Crystal  Space group  System  Functional  Result
YPdTl  P31m, No. 157  -  GGA-PBEsol  D(E) averaged from about 0.4 eV below to about 0.4 eV above E_F 0.613 states/eV per atom
Fe3Ga2  R-3m, No. 166  (10-11) slab, slab thickness = 6.7 Å  HSE12  D(E) averaged from about 0.2 eV below to about 0.2 eV above E_F 0.193 states/eV per atom; near-E_F spin polarization 0.61 %; largest on-site spin moment 3.260 Bohr magnetons